Computed values

At the ωB97X-D3(BJ) level, gaseous Ni(CO)2(NCMe)⁻ (doublet, anion of: (acetonitrile)dicarbonylnickel) shows a shortest distance from the central nickel atom to a ligand carbon atom of 1.759 Å, a maximum centre-to-ligand Ni–C distance of 1.781 Å, a smallest C–Ni–N bond angle of 110 degrees and a maximum C-Ni-N angle of 134 degrees.